Calculated properties

Q: What does r2SCAN+rVV10 give for orthorhombic BiNiSe (Pmn2₁, no. 31)?
A: The rigidity modulus is 41 GPa and the elastic modulus is 106 GPa.

Task: estimate the r2SCAN meta-GGA result for a (110) slab of cubic Ni₃GeN (Pm-3m, no. 221) (nonmagnetic calculation) (remark: perhaps lowered by a distortion).
Answer: surface energy 0.72 J m-2